r2SCAN ΔSCF run on alpha-quartz silica, O-site C, charge +2, atom: Si with 3 O at 1.57 to 1.78 Å and 1 C at 1.93 Å, part of the defect (remark: such values missed their lab check; the frozen core may make Si's shifts 10 to 20% too large) finished: EB(Si 2p) − EB(Si 2p, perfect crystal) = 2.24 eV, initial-state Si 2p binding-energy shift with respect to the pristine crystal = 2.76 eV, core-hole screening component of the silicon 2p XPS chemical shift vs. the defect-free crystal = -0.52 eV